Computed values

PBEsol on HSE06 geometries run on beta-silicon carbide, substitutional silver on the silicon site (Ag_Si), 3C polytype, charge 0, spin 3/2, about Td symmetry, nucleus: C with 3 Si at 1.85 Å and 1 Ag at 2.14 Å, 2.14 Å from the atom with the most spin, mean of 4 alike finished: isotropic ¹³C hyperfine coupling constant = 9.24 MHz, anisotropic ¹³C HFC A_aniso (A∥ = A_iso + 2A_aniso) = 10.3 MHz, net unpaired spin inside the atomic Voronoi polyhedron = 0.374 electrons
DD-PBE0 on HSE06 geometries run on C [Fd-3m], Be on C's site next to O on C's site, charge -1, spin 1/2, about Cs symmetry, nucleus: C with 4 C at 1.49 to 1.55 Å, 1.49 Å from the atom with the most spin finished: isotropic ¹³C hyperfine coupling constant = -25.5 MHz, anisotropic ¹³C HFC A_aniso (A∥ = A_iso + 2A_aniso) = 1.07 MHz, net unpaired spin inside the atomic Voronoi polyhedron = -0.004 electrons